{"formula": "triclinic HfZrTiPd4As4", "sg": "P1, #1", "case": "neutral point defect Zr_{i}, 33-atom host supercell, chemical potentials taken from the elemental phases", "xc": "WC", "remark": "doubtful: it includes the strain energy of another functional's geometry", "formation energy [eV]": -1.92}